Simulation summary

At the PBEsol + Boltzmann transport with a constant mean free path level, CaNiGe (space group #129) (r2SCAN structure) (remark: not checked against measurements) shows a [ρ(B) − ρ(0)]/ρ(0) (orbital, B ⊥ J, mean of three axes, Bλ = 100 T nm) of 1.3 %, a [ρ(B) − ρ(0)]/ρ(0) (orbital, B ⊥ J, mean of three axes, Bλ = 1000 T nm) of 35 %, an orbital Δρ∥/ρ0 averaged over three axes at Bℓ = 100 T·nm of 0.65 % and an orbital Δρ∥/ρ0 averaged over three axes at Bℓ = 1000 T·nm of 15 %. At the r2SCAN+SOC + Boltzmann transport with a constant mean free path level, cubic Laves phase ZrNi₂ (r2SCAN structure) (remark: not checked against measurements; the lattice has imaginary phonons at 295 K in one or more functionals) shows a [ρ(B) − ρ(0)]/ρ(0) (orbital, B ⊥ J, mean of three axes, Bλ = 100 T nm) of 1.2 %, a [ρ(B) − ρ(0)]/ρ(0) (orbital, B ⊥ J, mean of three axes, Bλ = 1000 T nm) of 43 %, an orbital Δρ∥/ρ0 averaged over three axes at Bℓ = 100 T·nm of 0.61 % and an orbital Δρ∥/ρ0 averaged over three axes at Bℓ = 1000 T·nm of 17 %. At the r2SCAN+SOC + Boltzmann transport with a constant mean free path level, Ca₂Cu₂Ga (space group #71) (r2SCAN structure, axes a < b < c) (remark: not checked against measurements) shows a [ρ(B) − ρ(0)]/ρ(0) (orbital, B ⊥ J, mean of three axes, Bλ = 100 T nm) of 1.7 %, a [ρ(B) − ρ(0)]/ρ(0) (orbital, B ⊥ J, mean of three axes, Bλ = 1000 T nm) of 51 %, an orbital Δρ∥/ρ0 averaged over three axes at Bℓ = 100 T·nm of 0.80 % and an orbital Δρ∥/ρ0 averaged over three axes at Bℓ = 1000 T·nm of 18 %. At the PBEsol + Boltzmann transport with a constant mean free path level, Li₂PtGa (space group #216) (r2SCAN structure) (remark: not checked against measurements) shows a [ρ(B) − ρ(0)]/ρ(0) (orbital, B ⊥ J, mean of three axes, Bλ = 100 T nm) of 0.36 %, a [ρ(B) − ρ(0)]/ρ(0) (orbital, B ⊥ J, mean of three axes, Bλ = 1000 T nm) of 16 %, an orbital Δρ∥/ρ0 averaged over three axes at Bℓ = 100 T·nm of 0.21 % and an orbital Δρ∥/ρ0 averaged over three axes at Bℓ = 1000 T·nm of 7.1 %. According to LAK + Boltzmann transport with a constant mean free path, delta-Ni₅Ga₃ (r2SCAN structure, axes c < a < b) (remark: not checked against measurements) has a [ρ(B) − ρ(0)]/ρ(0) (orbital, B ⊥ J, mean of three axes, Bλ = 100 T nm) of 1.2 %, a [ρ(B) − ρ(0)]/ρ(0) (orbital, B ⊥ J, mean of three axes, Bλ = 1000 T nm) of 28 %, an orbital Δρ∥/ρ0 averaged over three axes at Bℓ = 100 T·nm of 0.46 % and an orbital Δρ∥/ρ0 averaged over three axes at Bℓ = 1000 T·nm of 12 %. According to r2SCAN+SOC + Boltzmann transport with a constant mean free path, palladinite (PdO) (r2SCAN structure) (remark: not checked against measurements; it has a gap, or nearly one, in some functional, so may be no metal) has a [ρ(B) − ρ(0)]/ρ(0) (orbital, B ⊥ J, mean of three axes, Bλ = 100 T nm) of 3.4 %, a [ρ(B) − ρ(0)]/ρ(0) (orbital, B ⊥ J, mean of three axes, Bλ = 1000 T nm) of 120 %, an orbital Δρ∥/ρ0 averaged over three axes at Bℓ = 100 T·nm of 1.2 % and an orbital Δρ∥/ρ0 averaged over three axes at Bℓ = 1000 T·nm of 20 %. According to LAK + Boltzmann transport with a constant mean free path, half-Heusler MgAuSn (r2SCAN structure) (remark: not checked against measurements) has a [ρ(B) − ρ(0)]/ρ(0) (orbital, B ⊥ J, mean of three axes, Bλ = 100 T nm) of 0.85 %, a [ρ(B) − ρ(0)]/ρ(0) (orbital, B ⊥ J, mean of three axes, Bλ = 1000 T nm) of 23 %, an orbital Δρ∥/ρ0 averaged over three axes at Bℓ = 100 T·nm of 1.1 % and an orbital Δρ∥/ρ0 averaged over three axes at Bℓ = 1000 T·nm of 20 %. At the r2SCAN + Boltzmann transport with a constant mean free path level, Pt₅SnP (space group #123) (r2SCAN structure) (remark: not checked against measurements; the lattice has imaginary phonons at 295 K in one or more functionals) shows a [ρ(B) − ρ(0)]/ρ(0) (orbital, B ⊥ J, mean of three axes, Bλ = 100 T nm) of 0.70 %, a [ρ(B) − ρ(0)]/ρ(0) (orbital, B ⊥ J, mean of three axes, Bλ = 1000 T nm) of 28 %, an orbital Δρ∥/ρ0 averaged over three axes at Bℓ = 100 T·nm of 0.34 % and an orbital Δρ∥/ρ0 averaged over three axes at Bℓ = 1000 T·nm of 13 %. According to LAK + Boltzmann transport with a constant mean free path, TaNiP2 (space group Pnma) (r2SCAN structure, axes b < a < c) (remark: not checked against measurements) has a [ρ(B) − ρ(0)]/ρ(0) (orbital, B ⊥ J, mean of three axes, Bλ = 100 T nm) of 1.9 %, a [ρ(B) − ρ(0)]/ρ(0) (orbital, B ⊥ J, mean of three axes, Bλ = 1000 T nm) of 56 %, an orbital Δρ∥/ρ0 averaged over three axes at Bℓ = 100 T·nm of 0.99 % and an orbital Δρ∥/ρ0 averaged over three axes at Bℓ = 1000 T·nm of 25 %. According to LAK + Boltzmann transport with a constant mean free path, MgCo₆Ge₆ (space group #191) (r2SCAN structure) (remark: not checked against measurements) has a [ρ(B) − ρ(0)]/ρ(0) (orbital, B ⊥ J, mean of three axes, Bλ = 100 T nm) of 1.9 %, a [ρ(B) − ρ(0)]/ρ(0) (orbital, B ⊥ J, mean of three axes, Bλ = 1000 T nm) of 32 %, an orbital Δρ∥/ρ0 averaged over three axes at Bℓ = 100 T·nm of 1.0 % and an orbital Δρ∥/ρ0 averaged over three axes at Bℓ = 1000 T·nm of 15 %. At the PBEsol + Boltzmann transport with a constant mean free path level, Ta6Ga5 (space group P63/mmc) (r2SCAN structure) (remark: not checked against measurements) shows a [ρ(B) − ρ(0)]/ρ(0) (orbital, B ⊥ J, mean of three axes, Bλ = 100 T nm) of 2.8 %, a [ρ(B) − ρ(0)]/ρ(0) (orbital, B ⊥ J, mean of three axes, Bλ = 1000 T nm) of 61 %, an orbital Δρ∥/ρ0 averaged over three axes at Bℓ = 100 T·nm of 1.5 % and an orbital Δρ∥/ρ0 averaged over three axes at Bℓ = 1000 T·nm of 21 %. At the r2SCAN+SOC + Boltzmann transport with a constant mean free path level, LiAg (space group #141) (r2SCAN structure) (remark: not checked against measurements; the lattice has imaginary phonons at 295 K in one or more functionals) shows a [ρ(B) − ρ(0)]/ρ(0) (orbital, B ⊥ J, mean of three axes, Bλ = 100 T nm) of 0.85 %, a [ρ(B) − ρ(0)]/ρ(0) (orbital, B ⊥ J, mean of three axes, Bλ = 1000 T nm) of 25 %, an orbital Δρ∥/ρ0 averaged over three axes at Bℓ = 100 T·nm of 0.46 % and an orbital Δρ∥/ρ0 averaged over three axes at Bℓ = 1000 T·nm of 16 %. According to LAK + Boltzmann transport with a constant mean free path, ZrSi2-type LuGe₂ (r2SCAN structure, axes c < a < b) (remark: not checked against measurements) has a [ρ(B) − ρ(0)]/ρ(0) (orbital, B ⊥ J, mean of three axes, Bλ = 100 T nm) of 1.9 %, a [ρ(B) − ρ(0)]/ρ(0) (orbital, B ⊥ J, mean of three axes, Bλ = 1000 T nm) of 46 %, an orbital Δρ∥/ρ0 averaged over three axes at Bℓ = 100 T·nm of 0.90 % and an orbital Δρ∥/ρ0 averaged over three axes at Bℓ = 1000 T·nm of 19 %. According to HSE06 + Boltzmann transport with a constant mean free path, ZrCuSn (space group #62) (r2SCAN structure, axes b < a < c) (remark: not checked against measurements) has a [ρ(B) − ρ(0)]/ρ(0) (orbital, B ⊥ J, mean of three axes, Bλ = 100 T nm) of 1.3 %, a [ρ(B) − ρ(0)]/ρ(0) (orbital, B ⊥ J, mean of three axes, Bλ = 1000 T nm) of 41 %, an orbital Δρ∥/ρ0 averaged over three axes at Bℓ = 100 T·nm of 0.73 % and an orbital Δρ∥/ρ0 averaged over three axes at Bℓ = 1000 T·nm of 22 %. At the HSE06 + Boltzmann transport with a constant mean free path level, Y2Rh3Sn5 (space group Cmc21) (r2SCAN structure, axes a < c < b) (remark: not checked against measurements) shows a [ρ(B) − ρ(0)]/ρ(0) (orbital, B ⊥ J, mean of three axes, Bλ = 100 T nm) of 3.6 %, a [ρ(B) − ρ(0)]/ρ(0) (orbital, B ⊥ J, mean of three axes, Bλ = 1000 T nm) of 82 %, an orbital Δρ∥/ρ0 averaged over three axes at Bℓ = 100 T·nm of 1.4 % and an orbital Δρ∥/ρ0 averaged over three axes at Bℓ = 1000 T·nm of 23 %. According to r2SCAN+SOC + Boltzmann transport with a constant mean free path, Ba (space group #63) (r2SCAN structure, axes a < c < b) (remark: not checked against measurements; the structure isn't fully relaxed; the lattice has imaginary phonons at 295 K in one or more functionals) has a [ρ(B) − ρ(0)]/ρ(0) (orbital, B ⊥ J, mean of three axes, Bλ = 100 T nm) of 2.0 %, a [ρ(B) − ρ(0)]/ρ(0) (orbital, B ⊥ J, mean of three axes, Bλ = 1000 T nm) of 70 %, an orbital Δρ∥/ρ0 averaged over three axes at Bℓ = 100 T·nm of 0.45 % and an orbital Δρ∥/ρ0 averaged over three axes at Bℓ = 1000 T·nm of 11 %. According to r2SCAN + Boltzmann transport with a constant mean free path, SrPtIn (space group Pnma) (r2SCAN structure, axes b < a < c) (remark: not checked against measurements) has a [ρ(B) − ρ(0)]/ρ(0) (orbital, B ⊥ J, mean of three axes, Bλ = 100 T nm) of 2.7 %, a [ρ(B) − ρ(0)]/ρ(0) (orbital, B ⊥ J, mean of three axes, Bλ = 1000 T nm) of 63 %, an orbital Δρ∥/ρ0 averaged over three axes at Bℓ = 100 T·nm of 1.4 % and an orbital Δρ∥/ρ0 averaged over three axes at Bℓ = 1000 T·nm of 24 %. At the r2SCAN+SOC + Boltzmann transport with a constant mean free path level, CsTe₂O₆ (space group #227) (r2SCAN structure) (remark: not checked against measurements; its Fermi surface is small, so slight doping could change this greatly) shows a [ρ(B) − ρ(0)]/ρ(0) (orbital, B ⊥ J, mean of three axes, Bλ = 100 T nm) of 8.4 %, a [ρ(B) − ρ(0)]/ρ(0) (orbital, B ⊥ J, mean of three axes, Bλ = 1000 T nm) of 300 %, an orbital Δρ∥/ρ0 averaged over three axes at Bℓ = 100 T·nm of 1.0 % and an orbital Δρ∥/ρ0 averaged over three axes at Bℓ = 1000 T·nm of 11 %. At the r2SCAN + Boltzmann transport with a constant mean free path level, B2 RuAl (r2SCAN structure) (remark: not checked against measurements) shows a [ρ(B) − ρ(0)]/ρ(0) (orbital, B ⊥ J, mean of three axes, Bλ = 100 T nm) of 0.44 %, a [ρ(B) − ρ(0)]/ρ(0) (orbital, B ⊥ J, mean of three axes, Bλ = 1000 T nm) of 14 %, an orbital Δρ∥/ρ0 averaged over three axes at Bℓ = 100 T·nm of 0.11 % and an orbital Δρ∥/ρ0 averaged over three axes at Bℓ = 1000 T·nm of 2.3 %. At the LAK + Boltzmann transport with a constant mean free path level, Ba₃Al₅ (space group #194) (r2SCAN structure) (remark: not checked against measurements) shows a [ρ(B) − ρ(0)]/ρ(0) (orbital, B ⊥ J, mean of three axes, Bλ = 100 T nm) of 2.8 %, a [ρ(B) − ρ(0)]/ρ(0) (orbital, B ⊥ J, mean of three axes, Bλ = 1000 T nm) of 45 %, an orbital Δρ∥/ρ0 averaged over three axes at Bℓ = 100 T·nm of 1.4 % and an orbital Δρ∥/ρ0 averaged over three axes at Bℓ = 1000 T·nm of 17 %. At the PBEsol + Boltzmann transport with a constant mean free path level, LuPtAs (space group #194) (r2SCAN structure) (remark: not checked against measurements) shows a [ρ(B) − ρ(0)]/ρ(0) (orbital, B ⊥ J, mean of three axes, Bλ = 100 T nm) of 0.78 %, a [ρ(B) − ρ(0)]/ρ(0) (orbital, B ⊥ J, mean of three axes, Bλ = 1000 T nm) of 20 %, an orbital Δρ∥/ρ0 averaged over three axes at Bℓ = 100 T·nm of 0.38 % and an orbital Δρ∥/ρ0 averaged over three axes at Bℓ = 1000 T·nm of 5.7 %. At the LAK + Boltzmann transport with a constant mean free path level, Zr₂Ga (space group #140) (r2SCAN structure) (remark: not checked against measurements) shows a [ρ(B) − ρ(0)]/ρ(0) (orbital, B ⊥ J, mean of three axes, Bλ = 100 T nm) of 3.1 %, a [ρ(B) − ρ(0)]/ρ(0) (orbital, B ⊥ J, mean of three axes, Bλ = 1000 T nm) of 56 %, an orbital Δρ∥/ρ0 averaged over three axes at Bℓ = 100 T·nm of 1.4 % and an orbital Δρ∥/ρ0 averaged over three axes at Bℓ = 1000 T·nm of 22 %. According to PBEsol + Boltzmann transport with a constant mean free path, LiRhAl₂ (space group #225) (r2SCAN structure) (remark: not checked against measurements) has a [ρ(B) − ρ(0)]/ρ(0) (orbital, B ⊥ J, mean of three axes, Bλ = 100 T nm) of 0.38 %, a [ρ(B) − ρ(0)]/ρ(0) (orbital, B ⊥ J, mean of three axes, Bλ = 1000 T nm) of 15 %, an orbital Δρ∥/ρ0 averaged over three axes at Bℓ = 100 T·nm of 0.24 % and an orbital Δρ∥/ρ0 averaged over three axes at Bℓ = 1000 T·nm of 9.7 %. According to HSE06 + Boltzmann transport with a constant mean free path, W₂OsB₂ (space group #58) (r2SCAN structure, axes c < a < b) (remark: not checked against measurements) has a [ρ(B) − ρ(0)]/ρ(0) (orbital, B ⊥ J, mean of three axes, Bλ = 100 T nm) of 3.8 %, a [ρ(B) − ρ(0)]/ρ(0) (orbital, B ⊥ J, mean of three axes, Bλ = 1000 T nm) of 74 %, an orbital Δρ∥/ρ0 averaged over three axes at Bℓ = 100 T·nm of 2.3 % and an orbital Δρ∥/ρ0 averaged over three axes at Bℓ = 1000 T·nm of 30 %. At the r2SCAN+SOC + Boltzmann transport with a constant mean free path level, Sc₆Pb₅ (space group #72) (r2SCAN structure, axes c < a < b) (remark: not checked against measurements) shows a [ρ(B) − ρ(0)]/ρ(0) (orbital, B ⊥ J, mean of three axes, Bλ = 100 T nm) of 3.2 %, a [ρ(B) − ρ(0)]/ρ(0) (orbital, B ⊥ J, mean of three axes, Bλ = 1000 T nm) of 100 %, an orbital Δρ∥/ρ0 averaged over three axes at Bℓ = 100 T·nm of 1.0 % and an orbital Δρ∥/ρ0 averaged over three axes at Bℓ = 1000 T·nm of 17 %. According to HSE06 + Boltzmann transport with a constant mean free path, NbRh (space group #10) (r2SCAN structure, axes b < a < c) (remark: not checked against measurements; the lattice has imaginary phonons at 295 K in one or more functionals) has a [ρ(B) − ρ(0)]/ρ(0) (orbital, B ⊥ J, mean of three axes, Bλ = 100 T nm) of 1.8 %, a [ρ(B) − ρ(0)]/ρ(0) (orbital, B ⊥ J, mean of three axes, Bλ = 1000 T nm) of 45 %, an orbital Δρ∥/ρ0 averaged over three axes at Bℓ = 100 T·nm of 0.67 % and an orbital Δρ∥/ρ0 averaged over three axes at Bℓ = 1000 T·nm of 14 %. According to r2SCAN+SOC + Boltzmann transport with a constant mean free path, L10 AgSbTe₂ (r2SCAN structure) (remark: not checked against measurements; without dispersion, so weakly bound layers or chains may lie too far apart; the lattice has imaginary phonons at 295 K in one or more functionals) has a [ρ(B) − ρ(0)]/ρ(0) (orbital, B ⊥ J, mean of three axes, Bλ = 100 T nm) of 5.6 %, a [ρ(B) − ρ(0)]/ρ(0) (orbital, B ⊥ J, mean of three axes, Bλ = 1000 T nm) of 190 %, an orbital Δρ∥/ρ0 averaged over three axes at Bℓ = 100 T·nm of 2.0 % and an orbital Δρ∥/ρ0 averaged over three axes at Bℓ = 1000 T·nm of 38 %. According to PBEsol + Boltzmann transport with a constant mean free path, Ni2Zn3Si (space group Fd-3m) (r2SCAN structure) (remark: not checked against measurements) has a [ρ(B) − ρ(0)]/ρ(0) (orbital, B ⊥ J, mean of three axes, Bλ = 100 T nm) of 3.8 %, a [ρ(B) − ρ(0)]/ρ(0) (orbital, B ⊥ J, mean of three axes, Bλ = 1000 T nm) of 52 %, an orbital Δρ∥/ρ0 averaged over three axes at Bℓ = 100 T·nm of 2.4 % and an orbital Δρ∥/ρ0 averaged over three axes at Bℓ = 1000 T·nm of 35 %. According to r2SCAN+SOC + Boltzmann transport with a constant mean free path, L12 ScGa3 (space group Pm-3m) (r2SCAN structure) (remark: not checked against measurements) has a [ρ(B) − ρ(0)]/ρ(0) (orbital, B ⊥ J, mean of three axes, Bλ = 100 T nm) of 1.2 %, a [ρ(B) − ρ(0)]/ρ(0) (orbital, B ⊥ J, mean of three axes, Bλ = 1000 T nm) of 31 %, an orbital Δρ∥/ρ0 averaged over three axes at Bℓ = 100 T·nm of 0.88 % and an orbital Δρ∥/ρ0 averaged over three axes at Bℓ = 1000 T·nm of 18 %. At the r2SCAN + Boltzmann transport with a constant mean free path level, Sr2Pt2In (space group C2/c) (r2SCAN structure, axes b < c < a) (remark: not checked against measurements) shows a [ρ(B) − ρ(0)]/ρ(0) (orbital, B ⊥ J, mean of three axes, Bλ = 100 T nm) of 3.1 %, a [ρ(B) − ρ(0)]/ρ(0) (orbital, B ⊥ J, mean of three axes, Bλ = 1000 T nm) of 66 %, an orbital Δρ∥/ρ0 averaged over three axes at Bℓ = 100 T·nm of 1.5 % and an orbital Δρ∥/ρ0 averaged over three axes at Bℓ = 1000 T·nm of 31 %. According to PBEsol + Boltzmann transport with a constant mean free path, skutterudite RhP₃ (r2SCAN structure) (remark: not checked against measurements; its Fermi surface is small, so slight doping could change this greatly) has a [ρ(B) − ρ(0)]/ρ(0) (orbital, B ⊥ J, mean of three axes, Bλ = 100 T nm) of 2.7 %, a [ρ(B) − ρ(0)]/ρ(0) (orbital, B ⊥ J, mean of three axes, Bλ = 1000 T nm) of 110 %, an orbital Δρ∥/ρ0 averaged over three axes at Bℓ = 100 T·nm of 1.0 % and an orbital Δρ∥/ρ0 averaged over three axes at Bℓ = 1000 T·nm of 9.8 %. According to r2SCAN + Boltzmann transport with a constant mean free path, C14 ScOs₂ (r2SCAN structure) (remark: not checked against measurements) has a [ρ(B) − ρ(0)]/ρ(0) (orbital, B ⊥ J, mean of three axes, Bλ = 100 T nm) of 1.6 %, a [ρ(B) − ρ(0)]/ρ(0) (orbital, B ⊥ J, mean of three axes, Bλ = 1000 T nm) of 44 %, an orbital Δρ∥/ρ0 averaged over three axes at Bℓ = 100 T·nm of 0.71 % and an orbital Δρ∥/ρ0 averaged over three axes at Bℓ = 1000 T·nm of 16 %.